Calculated properties

Calculations on the reaction MoH2Cp2* → MoHCp2* + H* on Mo(321) precovered with 10.8 O per nm² (surface cell area 1.67 nm²) with harmonic transition-state theory on r2SCAN+rVV10//rev-vdW-DF2 (remark: the same calculation in rev-vdW-DF2 missed its lab check on clean surfaces' barriers; no saddle, as the path falls straight to the products; may be too fast, as any rise to the separated fragments isn't counted) yield a decadic logarithm of the reactive sticking coefficient at 300 °C in the absence of blocking by the layer of 0.0. Calculations on the elementary step HCHO* → HCO* + H* over Ru(0001) in the presence of 1.3 adsorbed PhEt molecules per nm² (1.59 nm² cell, PhEt: ethylbenzene) with harmonic transition-state theory on optB88-vdW//rev-vdW-DF2 (remark: the same calculation in rev-vdW-DF2 missed its lab check on clean surfaces' barriers; any barrier to entering the layer is left out) yield a decadic logarithm of the reactive sticking coefficient at 300 °C in the absence of blocking by the layer of 0.0. With harmonic transition-state theory on rev-vdW-DF2, we obtain for the reaction Rh(acac)3* → Rh(acac)2* + acac* on Rh(211) precovered with 11.2 B per nm² (1.78 nm² cell, acac: acetylacetonate) (remark: this method missed its lab check on clean surfaces' barriers; DFT didn't follow the whole path; may be too fast, as any rise to the separated fragments isn't counted) a log₁₀ of the surface reaction probability per collision from the gas phase at 300 °C of 0.0. With harmonic transition-state theory on RPBE//rev-vdW-DF2, we obtain for the reaction Al(CH3CH(CH2)CH3)3* → Al(CH3CH(CH2)CH3)2* + CH3CH(CH2)CH3* on Al-terminated RuAl(100) precovered with 1.9 CH3CH(CH2)CH3 per nm² (surface cell area 1.61 nm²) (remark: any barrier to entering the layer is left out; may be too fast, as any rise to the separated fragments isn't counted) a decadic logarithm of the reactive sticking coefficient at 300 °C in the absence of blocking by the layer of -23.0.